Calculated properties

We ran DFT-HSE06 on NaSnTeI in P4/nmm, tetragonal and found that its calculated VBM–CBM gap is 0.7 eV. When α-Rb2Te is calculated with an optimally tuned hybrid with spin-orbit coupling, the calculated VBM–CBM gap is 3.5 eV. Experiment gives Rb2Te (phase not stated) a band gap of 3.3 eV. When Cs6GaSb3 in P21/m is calculated with r2SCAN+rVV10, the K_0 is 15 GPa. We ran r2SCAN+rVV10 on Rb3Mg2PbBi3 in P2/c, monoclinic and found that its shear elastic modulus is 8 GPa and its tensile modulus is 21.2 GPa. When V15Bi in Fm-3, cubic is calculated with DFT-PBEsol, the density is 7.37 g/cm³ and the electronic density of states at the Fermi level N(E_F) is 1.08 per eV per atom. When LiBaLaWO6 in C2/c, monoclinic is calculated with DFT-HSE06, the heat of formation is -2.8 eV atom⁻¹. We ran r2SCAN+U on NiGaVO5 in C2/c, monoclinic and found that its density is 4.61 g/cm³. We ran r2SCAN+rVV10 on Cs4SnTe2Se in Cm, monoclinic (temperature: 300) and found that its c-axis κ_lat at 300 K from first-principles Boltzmann transport (r²SCAN) is 0.25 W/m-K. When RbPaS3 in Pm-3m, cubic is calculated with r2SCAN+rVV10, the atomic volume is 29 Å³ per atom. When U4P5S3 in I4mm, tetragonal is calculated with DFT-r2SCAN, the −ΔE_rxn with H2O(s) is 0.88 eV per molecule. We ran DFT-PBE on TiNbSi in P-62m and found that its heat of formation is -0.5 eV atom⁻¹. We ran DFT-PBE on H3B7O9 in R3, rhombohedral and found that its atomic volume is 28 Å³ per atom.